Q: What does r²SCAN give for Eu2O2I in I4/mmm?
A: The density is 6.76 g cm⁻³, the energy of cohesion is 5.15 eV/atom and the DOS at the Fermi level is 1.42 per eV per atom.

Q: What does VASP (PBEsol with hybrid band edges) give for tantalum-doped WS2 with a dopant concentration of 10^20.6 cm⁻³, grown at 800 °C and anion share 1 (remark: in holes, at the solubility limit)?
A: The log10 of the doping limit in cm⁻³ is 19.09.

Q: What does r²SCAN give for LuPtTe in P4/nmm?
A: The E_f is -1.2 eV/atom.

Task: estimate the r²SCAN result for the (001) Ir3Si surface in I4/mcm.
Answer: surface energy 2.8 J/m2